Computed values

compound & space group & theory & result \\
\hline
Mn & Cmcm & r²SCAN & ρ × λ (worst axis) 55.2 ×10⁻¹⁶ Ω m² \\
VFe4Ir & C2/m & r²SCAN & ρ × λ (worst axis) 11.7 ×10⁻¹⁶ Ω m²; transport spin polarization -4 % \\
Ni$_{2}$SbSe$_{2}$ & P6$_{3}$/mmc & r2SCAN+rVV10 & ρ × λ (worst axis) 47.6 ×10⁻¹⁶ Ω m² \\
InCu$_{6}$Mg & Amm2 & r²SCAN & ρ × λ (worst axis) 11.7 ×10⁻¹⁶ Ω m² \\
CuCa$_{3}$Ge$_{3}$ & C2/m & r²SCAN & ρ × λ (worst axis) 86.7 ×10⁻¹⁶ Ω m² \\
GaCo$_{4}$Fe$_{3}$ & P4/mmm & r²SCAN & ρ × λ (worst axis) 14.9 ×10⁻¹⁶ Ω m²; transport spin polarization 98 % \\
Au$_{5}$Cu$_{4}$Pt & P4/mmm & r²SCAN & ρ × λ (worst axis) 11.8 ×10⁻¹⁶ Ω m² \\
Nb$_{3}$SrS$_{6}$ & P6$_{3}$/mcm & r²SCAN & ρ × λ (worst axis) 238 ×10⁻¹⁶ Ω m² \\
Ba3RhN3 & P63/m & r²SCAN & ρ × λ (worst axis) 392 ×10⁻¹⁶ Ω m²; transport spin polarization 36 % \\
La$_{5}$Te$_{7}$ & C2/m & r2SCAN+rVV10 & ρ × λ (worst axis) 351 ×10⁻¹⁶ Ω m² \\
Mn$_{3}$Ta$_{2}$Ge & P6$_{3}$/mmc & r²SCAN & ρ × λ (worst axis) 19.9 ×10⁻¹⁶ Ω m² \\
Sn$_{3}$Mg$_{4}$Sr & P4/mmm & r²SCAN & ρ × λ (worst axis) 118 ×10⁻¹⁶ Ω m² \\
Rh$_{4}$MgY$_{2}$Ge$_{3}$ & P$\bar{4}$m2 & r²SCAN & ρ × λ (worst axis) 19.1 ×10⁻¹⁶ Ω m² \\
Ag6Au & R-3m & r²SCAN & ρ × λ (worst axis) 10.4 ×10⁻¹⁶ Ω m² \\
TaNiCa$_{2}$O$_{6}$ & P2$_{1}$/m & r2SCAN+U & ρ × λ (worst axis) 68.3 ×10⁻¹⁶ Ω m²; transport spin polarization 100 % \\
Ga$_{6}$IrLa & P4/mmm & r²SCAN & ρ × λ (worst axis) 21.9 ×10⁻¹⁶ Ω m² \\